Calculated properties

At the GGA-PBEsol level, HfO2:Sc (Pca2₁, 6.25% cation-site substitution, 1.56% of O sites vacant for charge balance) ((001) film, +1% biaxial strain, Hf30Sc2O63 SQS cell, homogeneous polarization switching via the tetragonal phase) (remark: not checked against measurements; the tetragonal structure is distorted) shows a ferroelectric switching barrier of 63.5 meV per formula unit, a reaction energy of polarization switching, E_final − E_initial, without dopant rearrangement of 5.4 meV per formula unit and a ½ΔP on switching, c-axis component of 47.7 μC cm⁻².
At the LDA level, Ti-doped polar orthorhombic ZrO2 (Pca2₁) with Ti on 12.5% of cation sites ((001) film, -2% biaxial strain, Zr28Ti4O64 SQS cell, homogeneous polarization switching via the tetragonal phase) (remark: not checked against measurements) shows a ferroelectric switching barrier of 44.8 meV per formula unit, a reaction energy of polarization switching, E_final − E_initial, without dopant rearrangement of 2.5 meV per formula unit and a ½ΔP on switching, c-axis component of 64.7 μC cm⁻².
According to r2SCAN+rVV10, wurtzite-type GaN with beryllium substituted on 25% and germanium on 25% of the cation sites (σ = 0, Ga24Be12Ge12N48 SQS (one configuration), homogeneous P reversal, wurtzite → h-BN-like → inverted wurtzite) (remark: not checked against measurements) has a ferroelectric switching barrier of 463.9 meV per formula unit, a reaction energy of polarization switching, E_final − E_initial, without dopant rearrangement of 6.9 meV per formula unit and a ½ΔP on switching, c-axis component of 143.0 μC cm⁻².
According to r2SCAN+rVV10, HfO2:Mg (Pca2₁, 3.12% cation-site substitution, 1.56% of O sites vacant for charge balance) (uniform cation-plane-crossing switching path through Pbcm (oxygen crosses), (001) film, ε_biax = +2%, one quasirandom Hf31MgO63 cell) (remark: not checked against measurements) has a ferroelectric switching barrier of 164.4 meV per formula unit, a reaction energy of polarization switching, E_final − E_initial, without dopant rearrangement of 0.0 meV per formula unit and a ½ΔP on switching, c-axis component of 69.7 μC cm⁻².